Computed values

amorphous InGaZnO4 of low density (5.24 g/cm³), O atom (bonded to 1 Ga and 2 Zn; 3.24 Å from the defect) at an O vacancy holding one H (charge -1; as H on metal; the missing O was bonded to 1 In, 2 Ga and 1 Zn; nearest metals Zn at 1.6 Å, In at 2.0 Å, Ga at 2.3 Å, In at 3.2 Å and Ga at 3.4 Å) | r²SCAN (remark: such values missed their lab check; a learned potential made the glass; it may ionize in a larger cell; metals trap two of the electrons, and in HSE06 such forms are almost never as stable as charge +1) | oxygen-17 quadrupolar coupling C_Q: 3.89 MHz | quadrupolar asymmetry parameter ηQ: 0.39